When an O atom (bonded to 1 In, 1 Ga and 2 Zn; 3.59 Å from the defect) at interstitial H (charge -1; as a hydroxyl; nearest metals Zn at 2.5 Å, Ga at 2.6 Å, Zn at 2.6 Å, Ga at 2.8 Å and In at 2.8 Å) in amorphous InGaZnO$_{4}$ cooled from the melt at 270 K/ps is calculated with HSE06 on r2SCAN geometries (remark: such values missed their lab check; a learned potential made the glass; it may ionize in a larger cell; metals trap two of the electrons, and in HSE06 such forms are almost never as stable as charge +1), the quadrupole coupling C_Q of ¹⁷O is 4.00 MHz.